First-principles data

alpha-phosphorus heptasulfide / r2SCAN+rVV10 / depth of the self-trapped hole's level 0.60 eV / hole self-trapping energy 0.077 eV
Ca2SnO4 (Pbam) / r²SCAN / depth of the self-trapped hole's level 1.58 eV / hole self-trapping energy 0.57 eV